crystal & case & theory & remark & ΔΦBn (top interface, vs. stoichiometric interface) [eV] \\
\hline
shorted FeCAP made of (001)-oriented Pca21 Hf₀.₅Zr₀.₅O₂ and W(110) electrodes & 8 cation planes thick, ordered alloy, bcc W strained to fit the film, abrupt single-domain model, polarization counted from cubic fluorite, with 1/2 O removed for each outermost cation at its top interface, polarized toward the top interface & r2SCAN+rVV10 & not checked against measurements & -0.85 \\
shorted FeCAP made of (111)-oriented Pca21 Hf₀.₅Zr₀.₅O₂ and Ru(0001) electrodes & 6 cation planes thick, ordered alloy, hcp Ru strained to fit the film, abrupt single-domain model, polarization counted from cubic fluorite, with 1/2 O removed and 1/2 F added for each outermost cation at its top interface, polarized away from the top interface & r2SCAN+rVV10 & not checked against measurements & -0.22 \\